Simulation summary

[a mean-field microkinetic model on RPBE//rev-vdW-DF2 (worse than guessing on published processes)] thermal ALD of CoAl on Al/Co-terminated CoAl(110) using sequential pulses of Co(iPr-dad)2, Al(CH3)3 and H2, doses: 10 Pa for 2 s then 100 Pa for 10 s then 100 Pa for 10 s, with 5 s purges, iPr-dad: 1,4-diisopropyl-1,4-diazabutadiene (remark: this model missed its lab check; the model has no sink for the precursor's carbon, so any that stays limits growth; the cycles deposit an excess of the co-reactant's metal, with solid C favoured): net Al growth per cycle (400 °C) = 6.4 atoms/nm², net Co growth per cycle (400 °C) = 0.00 atoms/nm²
[a mean-field microkinetic model on RPBE//rev-vdW-DF2 (worse than guessing on published processes)] NiAl thermal ALD (Ni(Me-amd)2/purge/Al(CH3)2Cl/purge/H2/purge) on NiAl(110) with mixed Al/Ni termination, doses: 10 Pa for 2 s then 100 Pa for 10 s then 100 Pa for 10 s, with 5 s purges, Me-amd: N,N'-dimethylacetamidinate (remark: this model missed its lab check; growth from the precursor alone may be false; the precursor already loosens a ligand as it lands; the model has no sink for the precursor's carbon, so any that stays limits growth; unlimited, CVD-like growth from an endless supply of gas, with solid C favoured): net Al growth per cycle (400 °C) = 2.5 atoms/nm², net Ni growth per cycle (400 °C) = 2.0 atoms/nm²
[a mean-field microkinetic model on rev-vdW-DF2 (worse than guessing on published processes)] thermal-mode ALD of RuAl, step 1 RuO4, step 2 Al(C2H5)3, on the Al-terminated RuAl(100) growth surface, doses: 10 Pa for 2 s then 100 Pa for 10 s, with 5 s purges (remark: this model missed its lab check; saturation is unsure, as dense layers rebuild the surface; no growth of RuAl, with solid Al2O3 favoured; that may be false, as this functional puts deposition too far uphill; the co-reactant alone keeps depositing its own metal; not yet steady): net Al growth per cycle (300 °C) = -0.0099 atoms/nm², net Ru growth per cycle (300 °C) = 0.00 atoms/nm², net Al growth per cycle (400 °C) = 0.00 atoms/nm², net Ru growth per cycle (400 °C) = 0.00 atoms/nm²
[a mean-field microkinetic model on optB88-vdW//rev-vdW-DF2 (worse than guessing on published processes)] thermal ALD of TiAl on Al-terminated γ-TiAl(110) using sequential pulses of TiBr4, AlCl3 and H2, doses: 10 Pa for 2 s then 100 Pa for 10 s then 100 Pa for 10 s, with 5 s purges (remark: this model missed its lab check; saturation is unsure, as dense layers rebuild the surface; etching; that may be false, as this functional puts deposition too far uphill; the amount may depend on the film's assumed reach): net Al growth per cycle (300 °C) = -7.5 atoms/nm², net Ti growth per cycle (300 °C) = -7.5 atoms/nm², net Al growth per cycle (400 °C) = -7.5 atoms/nm², net Ti growth per cycle (400 °C) = -7.5 atoms/nm²
[a mean-field microkinetic model on rev-vdW-DF2 (worse than guessing on published processes)] Ir(CH2CHCH2)3/Al(C2H5)3 thermal ALD of IrAl (Ir(CH2CHCH2)3 dosed first) on Al/Ir-terminated IrAl(110), doses: 10 Pa for 2 s then 100 Pa for 10 s, with 5 s purges (remark: this model missed its lab check; the model has no sink for the precursor's carbon, so any that stays limits growth; no growth of IrAl, with solid C favoured; that may be false, as this functional puts deposition too far uphill): net Al growth per cycle (100 °C) = 0.00 atoms/nm², net Ir growth per cycle (100 °C) = 0.00 atoms/nm², net Al growth per cycle (200 °C) = 0.00 atoms/nm², net Ir growth per cycle (200 °C) = 0.00 atoms/nm², net Al growth per cycle (300 °C) = 0.00 atoms/nm², net Ir growth per cycle (300 °C) = 0.00 atoms/nm²
[a mean-field microkinetic model on optB88-vdW//rev-vdW-DF2 (worse than guessing on published processes)] thermal ALD of CuAl2 on Al-terminated θ-CuAl2(001) from Cu(acac)2, then Al(CH3CH(CH2)CH3)3, doses: 10 Pa for 2 s then 100 Pa for 10 s, with 5 s purges, acac: acetylacetonate (remark: this model missed its lab check; the precursor already loosens a ligand as it lands; the model has no sink for the precursor's carbon, so any that stays limits growth; saturation is unsure, as dense layers rebuild the surface; no growth of CuAl2, with solid Al2O3 favoured; that may be false, as this functional puts deposition too far uphill; the co-reactant alone keeps depositing its own metal; not yet steady): net Al growth per cycle (100 °C) = 0.00 atoms/nm², net Cu growth per cycle (100 °C) = 0.00 atoms/nm²
[a mean-field microkinetic model on optB88-vdW//rev-vdW-DF2 (worse than guessing on published processes)] thermal ALD of Al3Sc on Al/Sc-terminated Al3Sc(111) from Sc(MeCp)3, then AlI3, then H2, doses: 10 Pa for 2 s then 100 Pa for 10 s then 100 Pa for 10 s, with 5 s purges (remark: this model missed its lab check; growth from the precursor alone may be false; the precursor already loosens a ligand as it lands; the model has no sink for the precursor's carbon, so any that stays limits growth; no growth of Al3Sc, with solid ScI3 favoured; that may be false, as this functional puts deposition too far uphill): net Al growth per cycle (100 °C) = 0.00 atoms/nm², net Sc growth per cycle (100 °C) = 0.00 atoms/nm²
[a mean-field microkinetic model on r²SCAN+rVV10//rev-vdW-DF2 (worse than guessing on published processes)] AB-type thermal ALD of RhAl on Al/Rh-terminated RhAl(110) (A = RhF6, B = Al(CH3CH(CH2)CH3)3), doses: 10 Pa for 2 s then 100 Pa for 10 s, with 5 s purges (remark: this model missed its lab check; saturation is unsure, as dense layers rebuild the surface; no growth of RhAl, with solid C favoured; that may be false, as this functional puts deposition too far uphill; the co-reactant alone keeps depositing its own metal): net Al growth per cycle (400 °C) = 0.00 atoms/nm², net Rh growth per cycle (400 °C) = 0.00 atoms/nm²